Simulation summary

Q: What does transition-state theory on ωB97M-V//r2SCAN+rVV10 with a CCSD(T) cluster correction give for the reaction O-GaEt2* + H2O + H2O → O-GaEt(OH)* + C2H6 + H2O (co-reactant's ligand exchange; following O-H* + GaEt3 → O-GaEt2* + C2H6; the grafted Ga is bonded to one O and one OH of the surface) on silanol-terminated SiO<sub>2</sub>(101) in the α-cristobalite structure, α<sub>OH</sub> = 4.9 OH/nm² (single silanols only) (1.63 nm² supercell) (remark: r2SCAN+rVV10 missed its lab check on barriers)?
A: The log10 of the rate constant of crossing the barrier in s⁻¹ (from the adsorbed state, 100 °C) is -3.6, the log10 of the rate constant of crossing the barrier in s⁻¹ (from the adsorbed state, 200 °C) is -0.3, the log10 of the rate constant of crossing the barrier in s⁻¹ (from the adsorbed state, 300 °C) is 1.9 and the log10 of the rate constant of crossing the barrier in s⁻¹ (from the adsorbed state, 400 °C) is 3.4.